Computed values

C segregated to the coincidence interface between Cu(111) and Ru(0001) (A = 0.72 nm² per solute, coincidence lattice of 13:12 surface meshes, azimuthal rotation 16.1°, Ru strained by -2.7% and -2.7%) was studied in RPBE (remark: not checked against measurements; an idealized interface, with no sites tried inside the Ru), where its E_seg,min (from a bulk Cu interstitial site, negative if bound) equals -2.04 eV. Within r²SCAN, O-doped Σ3 (112)[1-10] symmetric tilt grain boundary of fcc Cu (most energetically favourable interstice, solute density of one atom per 0.63 nm²) (remark: this method missed its lab check) is found to have a solute binding energy relative to an interstitial site in bulk Cu, negative if bound of -0.76 eV.